First-principles data

## ordered Hf₀.₅Ti₀.₅Au (P4mm)
PET-OMat-S (machine-learned potential) results
remark: without LO-TO splitting
ω_max(Γ): 240 cm-1

## Ta2NbWRu2 (Cmmm), at 10 GPa
r2SCAN meta-GGA results
remark: without LO-TO splitting
ω_max(Γ): 257 cm-1

## MoCo₃ (I4/mmm)
EAM (force field) results
remark: without LO-TO splitting
ω_max(Γ): 281 cm-1

## ZrTi2C (Cmmm)
GGA-PBEsol results
remark: without LO-TO splitting
ω_max(Γ): 645 cm-1